Calculated properties

When TaTiRh6 [No. 225] is calculated with rSCAN (remark: doubtful: it includes the strain energy of another functional's geometry), the excess enthalpy over a mechanical mixture of Pm-3m TiRh3 and Pm-3m TaRh3 is -4.909 meV/atom.